Calculated properties

Calculations on a C atom (in C9H17HfN2; bonded to H, 2 C and Hf; one of 5 alike) of the adsorbed product of the step O-H* + HfCp(NMe2)3 → O-Hf(C5H5)(NMe2)2* + HNMe2 on α-cristobalite SiO2(101) with 4.9 single silanols per nm² (coverage 0.61 per nm²) with r2SCAN on r2SCAN+rVV10 geometries (remark: the product may have lower forms) yield a C Bader charge (ground state) of -0.10 e, a C Bader charge (core-hole state, incl. hole charge) of -1.29 e, an adsorbate Bader electron gain in the core-hole state (overstates charge transfer) of 0.09 and an initial-state C 1s CLS range over like atoms (max − min) of 0.08 eV.